Sn₂Mo (I4/mcm, #140); OFR2; formation energy: 0.02 eV/atom
AgLaZnCa (P4mm, #99); r2SCAN meta-GGA; formation energy: -0.28 eV/atom
V₄Ti₄C₃N (I4mm, #107); DFT (PBEsol); formation energy: -0.80 eV/atom
ordered Cd₀.₆Zn₀.₄Se₀.₄Te₀.₆ (Imm2, #44); r2SCAN meta-GGA; formation energy: -0.63 eV/atom
BiZn₂Ba₂SbF₂ (P4mm, #99); BLYP; formation energy: -1.90 eV/atom
AuNaC₂ (P4/mmm, #123); DFT-LDA; formation energy: 0.45 eV/atom
KAgTe (P63/mmc); r2SCAN meta-GGA; formation energy: -0.77 eV/atom
Hf₂N₂Se (P6₃/mmc, #194); PET-OMat-S (machine-learned potential); formation energy: -1.73 eV/atom
Rb2HfI6 (R-3); DFT (PBEsol) (remark: doubtful: it includes the strain energy of another functional's geometry); formation energy: -1.42 eV/atom
HfTi3Ga4Sb4 (I4mm); vdW-DF-cx (remark: doubtful: it includes the strain energy of another functional's geometry); formation energy: -0.36 eV/atom
AlGaZnSc (Pmmm, #47); DFT-LDA; formation energy: -0.52 eV/atom
TaPb₂ScO₆ (Amm2, #38); MS1; formation energy: -2.40 eV/atom